DFT results

InGaZnO4 (IGZO) [P2/m], Li-N pair (Li_Zn–N_O), Ga and Zn ordered in rows, charge +3, C1 symmetry, local vibrational mode: the 3rd highest of 3 found about its light atoms, mainly a stretch of O-Li by r²SCAN (remark: further local modes may be missing; may lie within the host's longitudinal optical band) → share of the mode's kinetic energy (on the defect's Li) 0.51, share of the mode's kinetic energy (on an O 1.76 Å from the defect's Li) 0.24, share of the mode's kinetic energy (on a nearby O) 0.10, share of the mode's kinetic energy (on an O 1.40 Å from the defect's N) 0.02
amorphous Ta2O5 with 4.7 OH per nm², reaction [C4H9O3P]H* + Ru(EtCp)2 → [C4H9O3P]Ru(EtCp)* + EtCpH (Ru(EtCp)2 = bis(ethylcyclopentadienyl)ruthenium) at a full inhibitor layer of butylphosphonic acid (bound by BuPO3H2 + OH* → PC4H10O3* + H2O; 4.7 per nm²), less one molecule per cell,, 1.27 nm² cell, gas at 10 Pa by transition-state theory on HSE06-D3(BJ)//r2SCAN+rVV10 (remark: not checked against measurements; from a constrained structure, not a true saddle; one patch of a glass that a learned potential made; the reference layer relaxed to a lower form; the separated products may be too high; the slab has a lower form; with estimated vibrations) → log10 of the net rate per site in s⁻¹, ignoring competing reactions (150 °C) -17.3, log10 of the net rate per site in s⁻¹, ignoring competing reactions (250 °C) -13.1, log10 of the net rate per site in s⁻¹, ignoring competing reactions (350 °C) -10.3
CH2CHCHCH2(a) → CH2CHCCH2(a) + H(a) on the Mo(110) facet by harmonic transition-state theory on rev-vdW-DF2 (remark: this method missed its lab check on barriers) → log10 of the forward rate constant in s⁻¹ (200 °C) 10.6, log10 of the forward rate constant in s⁻¹ (300 °C) 11.1, log10 of the forward rate constant in s⁻¹ (400 °C) 11.4, log10 of the backward rate constant in s⁻¹ (300 °C, per site at unit coverages) 5.3, log10 of the reaction probability per collision from the gas (300 °C) 0.0
the reaction CH3CH* → CH3C* + H* on Ir(211) by harmonic transition-state theory on rev-vdW-DF2 (remark: this method missed its lab check on barriers) → log10 of the forward rate constant in s⁻¹ (200 °C) 10.5, log10 of the forward rate constant in s⁻¹ (300 °C) 11.0, log10 of the forward rate constant in s⁻¹ (400 °C) 11.3, log10 of the backward rate constant in s⁻¹ (300 °C, per site at unit coverages) 5.4
amorphous In-Ga-Zn oxide (In:Ga:Zn = 2:1:1), Ga atom (bonded to 4 O; 2.71 Å from the defect) at interstitial H (charge +1; as a hydroxyl; nearest metals Zn at 2.4 Å, In at 2.6 Å, Zn at 2.6 Å, Ga at 2.7 Å and In at 2.8 Å) by LAK on r2SCAN geometries (remark: such values missed their lab check; a learned potential made the glass; includes a lasting rearrangement of the glass; the sign means little, as η is near 1) → quadrupole coupling C_Q of ⁷¹Ga -9.5 MHz
m-hafnium oxide, Cu atom occupying a Hf lattice site, total magnetic moment 1 μB for q = 0 and 2 μB for q = -1, metastable configuration at q = 0 by DD-r2SCAN (remark: the same atoms are lower as another defect; may be a broken-symmetry spin state; the spin is unsure; the host also self-traps holes; from an extrapolated curve; such barriers missed their lab check, and real ones can be far lower) → classical capture barrier from the configuration-coordinate curves (hole capture at charge -1) 0.00 eV, Marcus capture barrier (hole capture at charge -1) 0.00 eV
HfCl4 on clean Nb(110), coverage 0.81 × 10¹⁴ cm⁻², molecular state by r2SCAN+rVV10 (remark: this method missed its lab check; partly dissociated, with a bond stretched by over 18%; at best metastable, as a reacted form is lower in r2SCAN+rVV10) → adsorption energy (negative if bound) -3.38 eV
β1-trinickel silicide, r2SCAN lattice parameters and atomic positions by r²SCAN → product ρλ of resistivity and mean free path (constant mean free path) 24.1 ×10⁻¹⁶ Ω m²
bond cleavage in adsorbed AlH(N(CH3)2) yielding the adsorbates AlH and N(CH3)2 on aluminum-terminated Al3Ti(110) by r2SCAN+rVV10//rev-vdW-DF2 (remark: the same calculation in rev-vdW-DF2 missed its lab check) → activation barrier from the adsorbed reactant 0.90 eV
gaseous RhF4, name: rhodium tetrafluoride by ωB97M-V//ωB97X-D3(BJ) (remark: not checked against measurements; a ground state's spin is unsure) → adiabatic ionization energy 12.36 eV
the aqueous reaction H3PO4 + Si(OH)3(OSiH3) → H2O + Si(OH)2(OSiH3)(OP(O)(OH)2), undissociated molecules at 1 mol/L in pure water, no explicit solvent by ωB97M-V/SMD//B3LYP-D4 (remark: checked against only a few measurements) → Gibbs energy of reaction at 25 °C 7.8 kJ/mol, electronic energy of reaction -14.7 kJ/mol
TS2 of the aqueous Ge(SiH3)(OH)2-SiH3 + F⁻ reaction (Ge–Si cleavage, cluster model of SiGe), 4 further explicit waters, etchant at 1 mol/L, associative path; at this point: Ge-Si breaks by B3LYP-D4/C-PCM → Ge-Si distance (bond to the leaving group) 3.545 Å, magnitude of the imaginary frequency 66 cm-1
HfSiO4 (hafnium silicate) [I41/amd], vacant Si site, most stable geometry for each charge state by DD-r2SCAN (remark: the same atoms are lower as another defect; not checked against measurements) → transition level above valence band (0/-1) 3.01 eV, pressure coefficient of the transition level's height above the valence band (0/-1) -2 meV/GPa, pressure coefficient of the transition level's depth below the conduction band (0/-1) 26 meV/GPa
an N vacancy near the interface of Si4O5N2 on Si(001), 1.7 Å into the amorphous Si4O5N2 from interface 1, at a site bonded to 3 Si by HSE (remark: one site in one model; this method missed its lab check) → isotropic Si-29 hyperfine coupling of the atom with the most spin (charge state 0) -790.9 MHz
amorphous ternary oxide containing indium and gallium in a mole ratio of 1 to 1, O atom (bonded to 4 In; 2.64 Å from the defect) at interstitial H (charge -1; as a hydroxyl; nearest metals In at 2.4 Å, In at 2.5 Å, Ga at 2.8 Å, In at 2.9 Å and In at 3.0 Å) by r²SCAN (remark: not checked against measurements; a learned potential made the glass; it may ionize in a larger cell; metals trap two of the electrons, and in HSE06 such forms are almost never as stable as charge +1; includes a lasting rearrangement of the glass; without the cell's charged background, about 0.2 eV higher per unit of positive charge; with the core hole its sign may differ) → initial-state O 1s binding-energy shift (relative to its element's mean in the defect-free film) 0.03 eV, initial-state O 1s binding-energy shift (relative to the same atom without the defect) -0.14 eV
amorphous SiO2 of ordinary density, built by bond switching, one He atom, at one cell's lowest site, centred 2.93 Å from the nearest atom of the undisturbed glass, closest contact He to O 2.94 Å, at rest by r2SCAN+rVV10 (remark: the glass is a bond-switching model) → Bader charge of He -0.01 e, largest displacement of an atom of the glass 0.01 Å, strain energy of the glass 0.00 eV
asymmetric 46.8° grain boundary (1 -12 8)/(14 -3 2) (Σ19) in L12 Al3Sc by RPBE (remark: not checked against measurements) → grain boundary energy 0.87 J/m²
gaseous SiMe2(NC4H8)⁺, singlet, cation of: dimethyl(pyrrolidino)silicon by ωB97X-D3(BJ) → Si-C distance (center to ligand) 1.829 Å, Si-N distance 1.643 Å, C-Si-C angle 122 degrees, C-Si-N angle 119 degrees
wurtzite beryllium oxide [P63mc], H-H pair (H_i–H_i), most stable geometry for each charge state by r²SCAN (remark: the pair may not be bound; not checked against measurements) → lowest principal value of the elastic dipole (positive if it expands the crystal) (charge +2, Fermi level at the valence band top) 5.9 eV, middle principal value of the elastic dipole (positive if it expands the crystal) (charge +2, Fermi level at the valence band top) 8.0 eV, highest principal value of the elastic dipole (positive if it expands the crystal) (charge +2, Fermi level at the valence band top) 24.1 eV
monoclinic (P21/c) Hf0.5Zr0.5O2 with Ce on 6.25% of the cation sites, clamped to the polar phase's (001) plane at -3% biaxial strain, in its own lowest orientation, one quasi-random Hf15Zr15Ce2O64 cell by r2SCAN+rVV10 → density 8.224 g/cm³, effective polar phonon frequency 363 cm-1
gas-phase dissociative ionization e⁻ + Mn(MeCp)(CO) → Mn(MeCp)⁺ + CO + 2 e⁻ by PBE0-D3(BJ)//ωB97X-D3(BJ) (remark: not checked against measurements) → thermochemical threshold energy at 0 K 7.42 eV
amorphous ternary oxide containing gallium and zinc in a mole ratio of 1 to 1, Ga atom (bonded to 4 O; 3.77 Å from the defect) at an O vacancy (charge +2; the missing O was bonded to 1 Ga and 3 Zn; nearest metals Zn at 2.0 Å, Zn at 2.3 Å, Zn at 2.5 Å, Ga at 3.2 Å and Ga at 3.2 Å) by r²SCAN (remark: not checked against measurements; a learned potential made the glass; includes a lasting rearrangement of the glass; without the cell's charged background, about 0.2 eV higher per unit of positive charge; with the core hole its sign may differ) → initial-state Ga 1s binding-energy shift (relative to its element's mean in the defect-free film) 0.31 eV, initial-state Ga 1s binding-energy shift (relative to the same atom without the defect) 0.07 eV
rutile TiO2, (110) film at 0% biaxial strain, space group P42/mnm by r2SCAN+rVV10 (remark: not checked against measurements) → mean bond length of Ti 1.954 Å, shortest bond of Ti 1.945 Å, effective coordination number of Ti 6, largest displacement of Ti from its ideal site 0.00 Å, largest displacement of O from its ideal site 0.00 Å
a free-standing (101) film of 12 cation layers cut from monoclinic (P21/c) ZrO2, bare by PBEsol on r2SCAN+rVV10 geometries (remark: not checked against measurements) → surface energy (mean of both faces) 1.61 J/m², energy relative to the bulk monoclinic (P21/c) phase 348.1 meV per cation, magnitude of the difference between its faces' vacuum levels 0.01 eV